Simulation summary

At the DFT-r2SCAN level, Li4LaPd2 [P42/mnm] shows a G-modulus of 10 GPa and a Young's modulus of elasticity of 28 GPa. At the DFT-r2SCAN level, U [Cmcm] shows a total magnetic moment per atom of 0.0 μ_B/atom.